[optB86b-vdW] LuTiAl₆ (#187): volume = 17.0 Å³/atom